Computed values

- Ba2 O16 Zr7 (R-3, #148): r2SCAN shifted to the HSE06 gap ordinary-ray index of refraction at a wavelength of 589 nm 2.08, refractive index along the c axis at 589 nm 2.14
- Ba2AcPuO6 (P21/c): r2SCAN shifted to the HSE06 gap RI at 589 nm (close to the ab-plane normal) 2.02, b-axis refractive index at 589 nm 2.03, refractive index at 589 nm for light polarized at 4° to a 2.04
- Am3 I8 Pb1 (P3m1, #156): r2SCAN+rVV10 shifted to the HSE06 gap ordinary-ray index of refraction at a wavelength of 589 nm 2.35, refractive index along the c axis at 589 nm 2.30
- AlPSeS3 (P1): r2SCAN shifted to the HSE06 gap n(589 nm) at 25° from c 2.32, 589 nm refractive index along an indicatrix axis inclined at 45° to b 2.39, refractive index at 589 nm for light polarized at 44° to a 2.42